Computed values

(101) surface of α-cristobalite SiO₂ at a coverage of 4.9 OCH₃ nm⁻², reaction aniline → C6H6N(CH3)* + H* (in which the surface's O-C bond parts, with what it took from the surface in brackets), 1.63 nm² cell, gas at 10 Pa by transition-state theory on rev-vdW-DF2//r2SCAN+rVV10 (remark: this method missed its lab check on sticking probabilities; with estimated vibrations) => log10(k/s⁻¹) from the adsorbed state at 250 °C -13.9
beta-Si₃N₄ (0001) with 6.0 OH and 6.0 NH groups per nm², reaction Mo(C6H6)2 → Mo(C6H6)* + C6H6, 1.50 nm² cell, gas at 10 Pa by transition-state theory on optB88-vdW//r2SCAN+rVV10 (remark: r2SCAN+rVV10 missed its lab check on sticking probabilities; a lower path may exist; an upper limit; from a constrained structure, not a true saddle; the slab has a lower form; with estimated vibrations) => log10(k/s⁻¹) from the adsorbed state at 250 °C -13.9